Computed values

We ran r²SCAN on an O atom (bonded to 3 In; 3.67 Å from the defect) at an O vacancy (charge +2; the missing O was bonded to 2 In and 1 Ga; nearest metals Ga at 2.4 Å, In at 2.5 Å, In at 2.5 Å, Ga at 3.0 Å and Zn at 3.1 Å) in non-crystalline InGaZnO4 (remark: not checked against measurements; a learned potential made the glass; without the cell's charged background, about 0.2 eV higher per unit of positive charge; with the core hole its sign may differ) and found that its initial-state O 1s core-level binding energy shift relative to the O average in the defect-free film is -0.19 eV and its change in the atom's initial-state O 1s binding energy on introducing the defect is 0.36 eV.
When Cu impurity at the (21-31) twin boundary of hcp Ru (solute coverage of one atom per 0.93 nm²) is calculated with RPBE (remark: the same calculation in r2SCAN missed its lab check), the ΔE_seg for the most stable segregation site, bulk Ru substitutional reference (negative = attractive) is -0.64 eV.
We ran r²SCAN + T-matrix and Boltzmann transport on the point defect Rh_Mg in rock-salt magnesia (1×10²⁰ cm⁻³ of defects in the +1 charge state, neglecting phonon-carrier scattering) (remark: this method missed its lab check on dopants that give free carriers; the defect's scattering is probably a little low) and found that its phonon heat conductivity at a temperature of 200 K is 60.8 W/mK, its phonon heat conductivity at a temperature of 400 K is 31.8 W/mK and its phonon heat conductivity at a temperature of 600 K is 21.0 W/mK.
We ran r²SCAN+rVV10 on polar o-Hf0.5Zr0.5O2 with 6.25% of the cations replaced by Ce (epitaxially strained to the (001) plane of the polar phase at +1% biaxial strain, in its own lowest-energy orientation, single Hf15Zr15Ce2O64 SQS) and found that its effective CN of O is 3.4 and its average bond length l_av of O is 2.149 Å.
We ran GGA-PBEsol on monoclinic (P21/c) HfO2 with Ca on 3.12% of the cation sites and compensating vacancies on 1.56% of the O sites (clamped to the polar phase's (001) plane at 0% biaxial strain, in its own lowest orientation, one quasi-random Hf31CaO63 cell) (remark: not checked against measurements) and found that its mean strain-clamped static permittivity, electronic plus ionic is 18.0, its static permittivity normal to the film at fixed strain, with its long axis along the film's normal and its twofold axis in the film's plane is 15.3, its average high-frequency dielectric constant ε_∞ is 4.91, its lowest principal clamped static permittivity ε^S is 14.9, its second-largest principal static permittivity at constant strain is 19.4 and its largest eigenvalue of the static dielectric tensor at fixed strain is 19.8.
When a reaction intermediate of MoCl4 + AlH3 → MoHCl3 + AlH2Cl (ligand exchange, gas phase) (on the triplet surface, with both reactant-side and product-side bonds) is calculated with ωB97X-D3(BJ), the Al-Cl bond distance (bond that forms during the reaction) is 2.20 Å and the Mayer bond index of the Al-Cl bond that the reaction creates is 0.78.
When La5B2N6 in C2/m (r²SCAN geometry, b < c < a setting) is calculated with r²SCAN+SOC + Boltzmann transport with a constant mean free path (remark: the same calculation in r2SCAN missed its lab check; so anisotropic that a polycrystal's value can lie far from the mean), the 295 K Hall concentration (unsigned, from the mean Hall coefficient) is 0.272 ×10²² cm⁻³ and the μ_H/λ at 295 K (mean free path λ in nm) is 3.48 cm²/(V s).
When an O atom (neighbours Ga at 1.89 Å (which has 4 O), Ga at 2.02 Å (5 O), In at 2.14 Å (5 O), In at 2.57 Å (5 O), In at 2.60 Å (6 O); 2.68 Å from the defect) at an O vacancy holding one H (charge -1; as H on metal; the missing O was bonded to 4 In; nearest metals In at 2.0 Å, In at 2.1 Å, In at 2.2 Å, In at 2.8 Å and Ga at 3.3 Å) in amorphous indium gallium oxide with an atomic In:Ga ratio of 1:2 is calculated with HSE06 on r²SCAN geometries (remark: such values missed their lab check; a learned potential made the glass; metals trap two of the electrons, and in HSE06 such forms are almost never as stable as charge +1), the C_Q (e²qQ/h) of ¹⁷O is 2.78 MHz and the EFG asymmetry parameter η is 0.37.
When (1,3-cyclohexadiene)(p-cymene)ruthenium adsorbed on a full inhibitor layer of acetic acid (bound by AcOH + NH2* → C2H3O2* + NH3; 4.3 per nm²), less one molecule per cell, on amorphous Si3N4, surface groups: 4.3 NH2/nm² + 4.3 NH/nm² (1.16 nm² supercell, gas pressure 10 Pa) is calculated with transition-state theory on r²SCAN+rVV10 (remark: not checked against measurements; one patch of a glass that a learned potential made; the slab has a lower form; with estimated vibrations), the common logarithm of the fraction of sites occupied by the intact molecule at equilibrium at 250 °C, disregarding reactions is -5.6.
When the dissociation of adsorbed CH3CH2CHC into adsorbed CH3CHCHC and H on the Al/Ni-terminated NiAl(110) surface is calculated with optB88-vdW//rev-vdW-DF2 (remark: the same calculation in rev-vdW-DF2 missed its lab check), the activation energy (E_a) relative to the adsorbed reactant state is 1.15 eV.
We ran rev-vdW-DF2 on cyclo[CH(SiH3)CHCHCHCH]* -> (Cp)* + SiH3* on Si-terminated CoSi2(111) (remark: this method missed its lab check) and found that its activation energy (E_a) relative to the adsorbed reactant state is 1.11 eV and its transition-state level on the energy profile, with the gas-phase reactant as zero is 0.32 eV.
When the reaction O-H* + Si(nPr)Cl3 → O-Si(nPr)Cl2* + HCl (first ligand exchange) on α-cristobalite SiO2(101) with 4.9 single silanols per nm² (1.63 nm² cell) is calculated with ωB97M-V//r²SCAN+rVV10 (remark: r2SCAN+rVV10 missed its lab check on barriers; a higher saddle may lie on the way), the transition-state energy relative to the adsorbed state is 0.82 eV, the TS energy vs. separated reactants is 0.18 eV, the reverse activation barrier measured from the adsorbed final state is 1.17 eV and the overall reaction barrier, maximum energy rise from any state to a subsequent state, including product desorption is 0.82 eV.
We ran TASK on r²SCAN geometries on R3m-structured InGaZnO4 with 7.7×10²⁰ Ti atoms per cubic centimeter in place of 6.25% of its Ga atoms (gallium and zinc occupying different crystal layers, neutral dopant superlattice, r2SCAN cell parameters of the undoped host, SOC excluded) (remark: the same calculation in HSE06 missed its lab check; dopant states pin the Fermi level, so the carrier count is an estimate) and found that its increase in the optical gap ΔE_g,opt (undoped host, rigid bands, equal electron density) is 0.862 eV, its m*_opt (undoped host, rigid bands, same electron concentration) is 0.391 m_0 and its bare plasma energy for the same number of electrons in the rigid bands of the undoped host is 1.54 eV.
We ran r²SCAN on r²SCAN+rVV10 geometries on a free-standing (001) slab of tetragonal (P42/nmc) ZrO2 with 6 cation layers (2 oxygen per 26 Å² of each face exchanged for 2 fluorine apiece, indices for lattice parameters 3.6, 3.6 and 5.2 Å) (remark: not checked against measurements) and found that its ΔE_bulk of the parent phase relative to the m-phase (P21/c) is 79.8 meV per cation.
When Mo(C2H4)Cl4(ads) on Mo(110) is calculated with rev-vdW-DF2 (remark: some starts fell apart, so it may be short-lived), the net adsorbate charge (Bader partitioning of the electron density) is -1.72 e, the work function change upon adsorption at one adsorbate per 1.12 nm² is -0.58 eV and the wavenumber of the stiffest harmonic adsorbate mode is 3135 cm-1.
We ran harmonic transition-state theory on r²SCAN+rVV10//rev-vdW-DF2 on the elementary step SiH(CH3)3* + * → Si(CH3)3* + H* on W(110) (remark: the same calculation in rev-vdW-DF2 missed its lab check on barriers; it probably has a faster way to split; no saddle was found on the path; a reactant or product has no intact minimum) and found that its log10 of the reverse rate coefficient in s⁻¹ per surface site at 300 °C, for unit coverages of the reacting species is 3.0.
We ran r²SCAN on r²SCAN+rVV10 geometries on a surface O atom (bonded to 2 Hf, and to C of the adsorbate; 0.9 Å below the adsorbate-free surface's top heavy atom) beside intact adsorbed butanal on monoclinic HfO2(-111) hydroxylated to 2.3 bridged and 2.3 terminal OH groups/nm² (coverage 0.76 × 10¹⁴ cm⁻²) (remark: a bond of the surface opens) and found that its net Bader charge of the oxygen atom in the ground state is -1.25 e and its q_Bader(O) with the core hole (hole charge included) is -0.76 e.
We ran r²SCAN+rVV10 on a surface Cu atom (bonded to 9 Cu, and to Cl of the adsorbate; level with the adsorbate-free surface's top heavy atom; one of 3 alike) beside reacted ClF (split into F (on Cu) and Cl (on Cu)) on bare Cu(111) (coverage 1.14 per nm²) (remark: other products may be lower) and found that its length of the shortest copper–copper bond is 2.48 Å, its largest bond length d(Cu–Cu) is 2.57 Å and its surface–adsorbate Cu–Cl bond length is 2.39 Å.
We ran r²SCAN+rVV10//rev-vdW-DF2 on AlBr2I adsorbed on the Al/Sc-terminated Al3Sc(111) surface (remark: the same calculation in rev-vdW-DF2 missed its lab check on binding energies; some starts fell apart, so it may be short-lived) and found that its Gibbs free energy change on adsorption (harmonic) at 200 °C and 10 Pa is -0.99 eV, its Gibbs free energy change on adsorption (harmonic) at 300 °C and 10 Pa is -0.73 eV and its Gibbs free energy change on adsorption (harmonic) at 400 °C and 10 Pa is -0.47 eV.
We ran RPBE on r²SCAN geometries on vacancy-mediated nickel diffusion in TaTiN2 in I41/amd (atomically ordered alloy, impurity substituting for nitrogen and paired with a vacant nitrogen site) (remark: not checked against measurements) and found that its binding energy of the solute–vacancy pair (positive values mean binding) is 0.37 eV.
We ran harmonic transition-state theory on rev-vdW-DF2 on the surface step SiH2Cl2(ads) → SiHCl2(ads) + H(ads) on CsCl-structured RuSi(110) with mixed Ru/Si termination (remark: this method missed its lab check on barriers; it probably has a faster way to split) and found that its base-10 logarithm of the forward reaction rate constant in s⁻¹ at 200 °C is 10.8, its base-10 logarithm of the forward reaction rate constant in s⁻¹ at 300 °C is 11.3, its base-10 logarithm of the forward reaction rate constant in s⁻¹ at 400 °C is 11.6, its log10 of the reverse rate coefficient in s⁻¹ per surface site at 300 °C, for unit coverages of the reacting species is 10.3 and its reactive sticking coefficient at 300 °C (log10) is 0.0.
When CdRh2La2 in P4/mbm (r2SCAN lattice parameters and atomic positions) is calculated with PBEsol + Boltzmann transport with a constant mean free path (remark: the same calculation in r2SCAN missed its lab check), the 295 K Hall concentration (unsigned, from the mean Hall coefficient) is 1.69 ×10²² cm⁻³ and the μ_H/λ at 295 K (mean free path λ in nm) is 1.56 cm²/(V s).
We ran GGA-PBEsol on ZrO2 (polar orthorhombic Pca2₁) doped with Gd on 6.25% of the cation sublattice and charge-balanced by vacancies on 1.56% of O sites ((111) film, 0% biaxial strain, Zr30Gd2O63 SQS cell, single domain, axis 1 = long axis, axis 3 ∥ P (fluorite reference)) (remark: not checked against measurements) and found that its e33 is -0.99 C/m2, its e31 is -0.68 C/m2, its e32 is -1.48 C/m2, its e15 is -0.04 C/m2 and its e24 is 0.89 C/m2.
We ran B2GP-PLYP-D3(BJ)//ωB97X-D3(BJ) on the dipolar dissociation (DD) channel e⁻ + GeCl3(NSi2H6) → Cl⁻ + [GeCl2(NSi2H6)]⁺ + e⁻ (gas phase) (remark: not checked against measurements) and found that its thermodynamic energy threshold E_thr at 0 K is 7.84 eV.
We ran RPBE + harmonic transition-state theory on rescaled rev-vdW-DF2 geometries and vibrations on N migration toward the interior of θ-CuAl2 at its Al-terminated (001) surface (1.4 nitrogen atoms nm⁻², surface to subsurface (depth ≤ 2.15 Å), most stable site in each region) (remark: not checked against measurements) and found that its common logarithm of the first-order rate constant (s⁻¹) at 200 °C is -4.2, its common logarithm of the first-order rate constant (s⁻¹) at 300 °C is -1.2 and its common logarithm of the first-order rate constant (s⁻¹) at 400 °C is 0.9.
We ran HSE06 on r²SCAN geometries on an H atom (neighbours Zn at 1.70 Å (which has 4 O), In at 2.02 Å (5 O); nearest O at 2.28 and 2.49 Å) with the most spin in its sphere at interstitial H (charge 0; as H on metal; nearest metals Zn at 1.7 Å, In at 2.0 Å, Zn at 2.8 Å, Zn at 2.9 Å and Zn at 3.0 Å) in amorphous In-Ga-Zn oxide (In:Ga:Zn = 2:1:3) (remark: a learned potential made the glass; the structure isn't a minimum in HSE06; this form is never the stable one in HSE06) and found that its isotropic ¹H HFCC is 801 MHz, its ¹H hyperfine coupling tensor principal component (smallest in magnitude) is 799 MHz, its ¹H A-tensor principal value (middle by absolute value) is 799 MHz and its ¹H hyperfine coupling tensor principal component (largest in magnitude) is 805 MHz.
When the dissociation of adsorbed Cp into adsorbed cyclo[CCHCHCHCH] and an adsorbed H atom on Co(0001) is calculated with harmonic transition-state theory on rev-vdW-DF2 (remark: this method missed its lab check on barriers), the base-10 logarithm of the forward reaction rate constant in s⁻¹ at 200 °C is 3.0, the base-10 logarithm of the forward reaction rate constant in s⁻¹ at 300 °C is 4.9, the base-10 logarithm of the forward reaction rate constant in s⁻¹ at 400 °C is 6.2 and the log10 of the reverse rate coefficient in s⁻¹ per surface site at 300 °C, for unit coverages of the reacting species is 9.3.
When AlH(CH3)2 + AlI3 → Al(CH3)2I + AlHI2 (gas-phase ligand exchange) is calculated with ωB97M-V//ωB97X-D3(BJ) (remark: not checked against measurements), the 298 K reaction enthalpy is -22.4 kJ/mol, the Gibbs free energy of reaction at 100 °C and 1 bar is -26.6 kJ/mol, the Gibbs free energy of reaction at 200 °C and 1 bar is -28.1 kJ/mol, the Gibbs free energy of reaction at 300 °C and 1 bar is -29.7 kJ/mol and the Gibbs free energy of reaction at 400 °C and 1 bar is -31.3 kJ/mol.
When the dipolar dissociation (DD) channel e⁻ + MoSF3 → S⁻ + [MoF3]⁺ + e⁻ (gas phase) is calculated with ωB97M-V//ωB97X-D3(BJ) (remark: not checked against measurements; unsure, as CCSD(T) disagrees), the thermodynamic energy threshold E_thr at 0 K is 11.04 eV.
We ran B2GP-PLYP-D3(BJ)//ωB97X-D3(BJ) on the gas-phase dissociation Fe(CO)4(OH2) → Fe(CO)3(OH2) + CO (remark: not checked against measurements; the double hybrid and the other functionals disagree; spin-contaminated) and found that its bond strength (BDE, 0 K) is 2.88 eV.
When the Sb_Si–H_i center in elemental silicon-I (total spin moment of 0 μB in the +2 charge state and 1 μB in the +1 charge state) is calculated with r²SCAN (remark: one charge is never the lowest (negative U); the pair isn't bound at some charges; such barriers missed their lab check, and real ones can be far lower), the Marcus barrier for electron capture in charge state +2 is 0.80 eV, the classical barrier for hole capture at charge state +1 (configuration-coordinate diagram) is 0.58 eV and the Marcus barrier for hole capture in charge state +1 is 0.45 eV.
We ran r²SCAN+rVV10 on the reaction aniline → NHPh* + H* (by N-H scission) on amorphous Ta2O5 with 4.7 OH/nm² (slab cell with a surface area of 1.27 nm²) (remark: not checked against measurements; one patch of a glass that a learned potential made; the slab has a lower form) and found that its E(adsorbed products) − E(separated reactants) is -0.54 eV.